Calculated properties

- reaction AlH(iPr-amd)* → Al(iPr-amd)* + H* on Al/Cu-terminated θ-CuAl2(101), iPr-amd: N,N'-diisopropylacetamidinate: RPBE//rev-vdW-DF2 (remark: this method puts whole depositions too far uphill) reaction energy relative to isolated adsorbed species, without coadsorbate interactions 0.01 eV